crystal & space group & case & functional & remark & result \\
\hline
4H-silicon carbide & - & Al_Si-B_C pair, 4H polytype, charge +4, C3v symmetry, atom: the defect's B, with 4 C, 1 Al and 3 Si as neighbours & r2SCAN & - & maximum eigenvalue of the atom's 3×3 on-site Hessian block (all other atoms frozen) 22.5 eV/Å²; self-force constant along the middle principal axis with the rest of the lattice frozen 11.7 eV/Å²; self-force constant along the softest principal axis with the rest of the lattice frozen 11.1 eV/Å² \\
theta-Al2O3 & C2/m & Y migration by the vacancy mechanism, path: the lowest for long-range travel along one line, on Al's site, paired with a vacancy of Al, charge -3 & PBEsol & a rival form or path lies close; not checked against measurements & ΔV_m (> 0 if the migration barrier rises under compression) 2.0 Å3; dE_m/dε for in-plane biaxial strain, (001) plane (ε > 0 in tension) -34 meV/%; strain coefficient of the migration energy under uniaxial tension along [100] 231 meV/% \\
clean (110) surface of GaP & - & etch step (*P)2(*PH)GaF → the surface without it + GaF(g) (GaF leaving; once the site has reacted with 1 HF), surface area of 1.25 nm² per cell & r2SCAN+rVV10 & a structure isn't fully relaxed; it's only for a move to another site; its electronic state is in doubt; the saddle may be that of another motion & Ga–P separation at the saddle point (shortest of 3 bonds broken in the reaction) 2.93 Å; Ga–P separation at the saddle point (longest of 3 bonds broken in the reaction) 5.17 Å; lower bound on the barrier's imaginary frequency along the reaction coordinate at the transition state 183 cm^-1 \\
diamond(100)-(2×1), with one H on each dimer atom & - & etch step Cl2(g) → 2 Cl (near the surface, with no covalent bond to it), with none of the surface's bonds parted (the first reaction of Cl2 near the C-C dimer bond of (*C)2(*CH)CH), 1.01 nm² cell & transition-state theory on rev-vdW-DF2//r2SCAN+rVV10 & r2SCAN+rVV10 missed its lab check on barriers; a spin crossing wasn't calculated; another bond may react more easily; its electronic state is in doubt & log10 of the pseudo-first-order rate constant in s⁻¹ per free site, from the gas at 1 Torr and 25 °C -15.0; log10 of the pseudo-first-order rate constant in s⁻¹ per free site, from the gas at 1 Torr and 250 °C -7.1; log10 of the pseudo-first-order rate constant in s⁻¹ per free site, from the gas at 1 Torr and 600 °C -2.7; log10 of the surface reaction rate constant in s⁻¹ at 25 °C, from the adsorbed state -8.2; log10 of the surface reaction rate constant in s⁻¹ at 250 °C, from the adsorbed state 0.7 \\
silicon nitride & - & Si PKA, β-Si₃N₄ crystal structure, CN = 4 (N), 182-atom box at 0 K, [-0.9 -0.1 1 -0.09] recoil, 56° from a direct hit on a bonded neighbour, N atom 3.0 Å downrange at a lateral offset of 1.3 Å & r2SCAN molecular dynamics & - & peak displacement of the struck atom (32.6 eV recoil) 2.97 Å; peak displacement of the struck atom (39.1 eV recoil) 3.38 Å \\
TiN(001)/m-ZrO₂(010)/TiN(001) stack with 5.5 extra O atoms per nm² & - & added O atom (bonded to 1 Ti at 1.75 Å and 2 Zr at 2.30 to 2.38 Å; 2.5 Å into the monoclinic ZrO2(010) from the electrode's outer plane) at interstitial O (2.5 Å into the monoclinic ZrO2(010) from the electrode's outer plane) in a stack & PBEsol ΔSCF on r2SCAN geometries & atoms' shifts narrowly missed their lab check; one small model of the interface; includes a wider rearrangement of the stack; atoms move off their sites; the oxide's binding energies are probably too high & O 1s CEBE (zero at E_F, scale calibrated to one measured line) 529.83 eV \\
Rh(chd)* → Rh(cyclo[CH₂CHCHCHCHCH])* + H* on Rh(100) & - & chd: 1,3-cyclohexadiene & harmonic transition-state theory on RPBE//rev-vdW-DF2 & - & log10(k_f/s⁻¹) at 200 °C 6.2; log10(k_f/s⁻¹) at 300 °C 7.4; log10(k_f/s⁻¹) at 400 °C 8.3 \\
Pd_6 on clean TaC(100) & - & lowest-energy structure found, unreacted with the surface & PBEsol & the same calculation in r2SCAN+rVV10 missed its lab check & island binding energy per atom with respect to well-separated adatoms (> 0 if bound) 0.56 eV; detachment energy of one atom to an isolated adatom 0.78 eV; excess energy per atom relative to the bulk metal 0.17 eV; average binding energy per atom of the supported cluster, free-atom reference (positive = bound) 4.27 eV; dissociation energy into adsorbed 4-atom and 2-atom clusters 0.69 eV; dissociation energy into adsorbed 3-atom and 3-atom clusters 0.97 eV \\
gaseous GaBr3(NCMe) & - & name: (acetonitrile)tribromogallium & binary-encounter-Bethe (BEB) theory on G0W0 levels//ωB97X-D3(BJ) & not checked against measurements & electron-impact TICS at 70 eV 22.2 Å²; electron-impact TICS at 100 eV 21.1 Å²; electron-impact TICS at 200 eV 16.4 Å²; electron-impact TICS at 500 eV 9.60 Å²; electron-impact TICS at 1000 eV 5.86 Å² \\
a shorted capacitor of tetragonal (P4mm) PbTiO3 (001) between SrO-ended SrRuO3(001) electrodes & - & 17 cation planes thick, ending in TiO2, cubic perovskite SrRuO3 strained to fit the film, abrupt single-domain model, with Al in place of all the outermost cations at its top interface, polarized toward the top interface, reached by spontaneous reversal from the opposite polarity & RPBE on r2SCAN+rVV10 geometries & not checked against measurements; sensitive to spin; carriers spilled into the film in r2SCAN+rVV10, so barriers and fields reflect a pinned band edge, not the interface; sensitive to spin in the reference capacitor; a band edge is near the Fermi level in r2SCAN+rVV10, so carriers may spill into the film in the reference capacitor & shift of the top interface's electron barrier from the stoichiometric interface's (with the stoichiometric capacitor polarized the opposite way) -0.39 eV \\
gaseous CrO2(OH)(OtBu)⁻ & - & doublet, anion of: (tert-butoxo)(hydroxo)dioxochromium & ωB97X-D3(BJ) & - & center-to-ligand d_min(Cr–O) 1.586 Å; center-to-ligand d_max(Cr–O) 1.839 Å; θ_min(O–Cr–O) 93 degrees; maximum O–Cr–O valence angle 117 degrees \\
TiI₄/SiH₄ thermal ALD of Ti₅Si₃ (TiI₄ dosed first) on Si/Ti-terminated Ti₅Si₃(0001) & - & doses: 10 Pa for 2 s then 100 Pa for 10 s, with 5 s purges & a mean-field microkinetic model on optB88-vdW//rev-vdW-DF2 (worse than guessing on published processes) & this model missed its lab check; self-limited growth, off the film's composition & net number of Si atoms deposited per unit area per cycle at 300 °C 2.0 atoms/nm²; net number of Ti atoms deposited per unit area per cycle at 300 °C 0.99 atoms/nm²; net number of Si atoms deposited per unit area per cycle at 400 °C 5.6 atoms/nm²; net number of Ti atoms deposited per unit area per cycle at 400 °C 2.8 atoms/nm² \\
Cr(001)/P4mm-PbTiO₃(001)/Cr(001) junction in short circuit & - & 16 cation planes thick, ending in TiO2 below and PbO above, bcc Cr strained to fit the film, abrupt single-domain model, polarized away from the top interface & RPBE on r2SCAN+rVV10 geometries & not checked against measurements; sensitive to the k-mesh; carriers spilled into the film in r2SCAN+rVV10, so barriers and fields reflect a pinned band edge, not the interface & out-of-plane electric field E_z inside the film (negative if antiparallel to P) -0.3 MV/cm \\
zincite (zinc oxide) & - & Feᵢ, q = +2, 4 unpaired spins & HSE06 & - & minimum iron–zinc separation r_min 2.48 Å; spring constant for stretching between iron and the closest zinc atom 5.1 eV/Å²; d(Fe–Zn) for the 2nd–3rd nearest Zn atoms 2.57 Å; radial force constant k_r between Fe and each of the 2nd to 3rd closest neighbouring Zn atoms 4.3 eV/Å² \\
amorphous Al2O3 on amorphous InGaZnO4 & - & Ga atom (bonded to 3 O at 1.78 to 1.89 Å and 1 N at 1.96 Å; bonded to the added N; 4.2 Å into the amorphous InGaZnO4 from the interface) at an O vacancy with added N (charge +4; spin moment 1 μB; 3.4 Å into the amorphous InGaZnO4 from the interface) in a stack & PBEsol ΔSCF on HSE06 geometries & atoms' shifts narrowly missed their lab check; one small model of the interface; the mean of any spin-split line; includes a wider rearrangement of the stack; an unsure alignment; atoms move off their sites; the defect has rebonded away from its first site & defect-induced shift in the Ga 2p binding energy of the same atom 0.55 eV \\
Al(C2H5)2Cl adsorbed on Al/Cu-terminated η2-CuAl(001) (axes b < c < a) & - & - & RPBE//rev-vdW-DF2 & the same calculation in rev-vdW-DF2 missed its lab check & adsorption energy E_ads (negative = bound) -0.71 eV; ΔE_form (ref. Al(s), CH₄(g), HCl(g), H₂(g)) 1.43 eV \\
gas-phase formation of SnH₂(CH₃)₂ and CH₄ from SnH(CH₃)₃ and H₂ by protonolysis & - & - & ωB97M-V//ωB97X-D3(BJ) & - & Eckart tunnelling factor κ at 100 °C for the highest TS 140; Eckart tunnelling factor κ at 200 °C for the highest TS 7; Eckart tunnelling factor κ at 300 °C for the highest TS 3.1; Eckart tunnelling factor κ at 400 °C for the highest TS 2.2 \\
diamond cubic silicon & Fd3̄m, No. 227 & Ga_Si-Coᵢ pair, charge 0, spin 1, about C3v symmetry, nucleus: Si with 4 Si at 2.34 to 2.39 Å and 1 Co at 2.45 Å, 2.45 Å from the atom with the most spin, mean of 3 alike & DD-PBE0 on HSE06 geometries & - & spin density integrated over the atom's Voronoi cell 0.026 electrons \\
Pt on Si's site with added H near the interface of SiO2 on Si(001) & - & 3.6 Å into the Si from interface 1 & HISS & one site in one model; not checked against measurements & trap energy E_T − E_V for the +1/0 transition, referenced to the Si valence band 0.33 eV; trap energy E_T − E_V for the 0/-1 transition, referenced to the Si valence band 0.72 eV \\
α-cristobalite SiO2(101) with 4.9 single silanols per nm² & - & band of the symmetric Si-C stretch of CH3 bonded to Si (mixed with the symmetric Si-O stretch of O bonded to two Si; one mode per cell) at the reacting site before the step O-SiMe3* + HfCl4 → O-HfCl3* + SiMe3Cl (earlier: SiMe3(NMe2) binds at O-H and loses NMe2 as HNMe2), 1.6 nm² cell & r2SCAN+rVV10 & less sure, as it couples to atoms that were held & band composition (share of the assigned motion) 72 % \\
an O vacancy near the interface of orthorhombic Hf0.5Zr0.5O2(100) on amorphous Al2O3 & - & 0.1 Å into the amorphous Al2O3 from interface 2, at a site bonded to 2 Al + 1 Hf + 1 Zr & HSE06 & one site in one model; a broken-symmetry spin state & net spin moment, q = -2 0.00 μB; shortest Al–Al internuclear distance across the vacancy with defect charge q = -2 2.90 Å; largest atomic Hirshfeld spin population, on Zr, charge state -2 -0.30 μB \\
ordered ZnSe₀.₂₅S₀.₇₅ & P4̄3m, No. 215 & Er_Zn, alloy with an ordered atomic arrangement & DD-RSH-CAM & the carriers may be the host's own; this method missed its lab check; 4f levels left out & (+1/-1) level relative to the valence band maximum 3.48 eV; (+1/-1) level's depth below the conduction band minimum 0.23 eV \\
A-lanthanum oxide & - & N_O-N_O pair, charge +3, at a 4-fold site of O, C2h symmetry, atom: the other of the defect's two N, with 1 N and 4 La as neighbours & r2SCAN & - & highest single-atom vibrational wavenumber with all other atoms frozen 1337 cm^-1; second-highest vibrational wavenumber from the single-atom partial Hessian (all other atoms frozen) 391 cm^-1; Einstein-oscillator wavenumber ν̃_E for one atom vibrating along its axis of smallest force constant in an otherwise rigid lattice 206 cm^-1 \\
amorphous HfSiO4 & - & reaction Si-O + CH3OH → Si-OCH3 + H-O of one molecule with one Si-O bond, at one 1.63 Å bond picked as typical, with the attacked Si bonded to 4 O, and the leaving O to 1 Si and 1 Hf at an angle of 137° to the bond & PBE0-D3(BJ) on r2SCAN+rVV10 geometries & the same calculation in r2SCAN+rVV10 missed its lab check on reaction energies; a learned potential made the glass; other bonds change too; the search is unsure in glasses with a metal; the attacked bond doesn't fully break & energy change on reaction, starting from the free gas and the gas-free glass (negative when favoured) 0.78 eV \\
tungsten mononitride & Pm3̄m, No. 221 & V_N–S complex, S coordination: 4 W + 8 N & r2SCAN & - & lowest of the three local vibrational mode energies of S (host atoms fixed) 21 meV; intermediate ħω of the three localized S modes in a rigid host lattice 66 meV; highest of the three localised-mode energies of sulfur (frozen host) 66 meV \\
amorphous indium-gallium oxide (2:1 In:Ga) & - & O atom (bonded to 1 In and 2 Ga; 3.32 Å from the defect) at interstitial H (charge -1; as a hydroxyl; nearest metals In at 2.4 Å, In at 2.5 Å, In at 2.5 Å, In at 2.9 Å and Ga at 3.2 Å) & r2SCAN & not checked against measurements; a learned potential made the glass; it may ionize in a larger cell; metals trap two of the electrons, and in HSE06 such forms are almost never as stable as charge +1; includes a lasting rearrangement of the glass; without the cell's charged background, about 0.2 eV higher per unit of positive charge; with the core hole its sign may differ & O 1s binding energy shift in the initial-state approximation, relative to the O mean in the pristine film 0.12 eV; initial-state ΔBE(O 1s) vs. the same atom without the defect -0.24 eV \\
glassy GaF₃ & - & ligand transfer F* + Sn(acac)2 → acac* + SnF(acac), which hands acac to a top Ga atom (originally bonded to 5 F), surface area of 1.39 nm² per cell & ωB97M-V//r2SCAN+rVV10 & r2SCAN+rVV10 missed its lab check on barriers; a lower path may exist; one site of one small amorphous model & reaction barrier with respect to the adsorbed reactant 0.62 eV; E_TS − E_separated reactants -1.07 eV; E_TS − E_products(ads) 1.15 eV \\
H_i in the interfacial region of Al₂O₃ on Si(001) & - & 0.2 Å into the amorphous Al2O3 from interface 1, the upper (001) face of Si against Al2O3, bonded to 1 O at charge +1, bonded to 1 Si at charge -1, Fermi level at the VBM of Si, against H2 molecules & HISS & one site in one model; includes a wider rearrangement of the stack; not converged with the cell's size; its depth differs with its charge; not checked against measurements & ΔH_f (q = +1) -0.49 eV \\
surface reaction CH₃NCH* + O* ⟶ CH₃NC* + OH* on the Ni(111) slab & - & - & RPBE//rev-vdW-DF2 & - & energy barrier measured from the isolated adsorbed reactants 1.29 eV \\
aqueous [Te(HO2)(OH)3] & - & seesaw, singlet, ligand bound by 1 O, protonated at O; ligand, in any protonation state: peroxide & ωB97M-V/SMD//B3LYP-D4 with no outer waters & - & Te–O(ligand) Wiberg bond index 0.49; lowest Te–OH WBI 0.62; largest Wiberg index between tellurium and any coordinated OH⁻ 0.73 \\
iridium monosilicide & Pnma, No. 62 & Ge diffusing by the vacancy mechanism, substitutional on the Si site, paired with a Si vacancy, b < a < c setting & PBEsol on r2SCAN geometries & the same calculation in r2SCAN missed its lab check & Q at fixed vacancy concentration 1.23 eV \\
ditungsten carbide & P3̄1m, No. 162 & Os_C, energetically preferred site among the inequivalent ones & r2SCAN & - & partial charge on osmium from Bader analysis -1.11 e; Os site moment, m(Os) 0 μB; defect relaxation volume 14.6 Å3; minimum Os-W distance 2.33 Å \\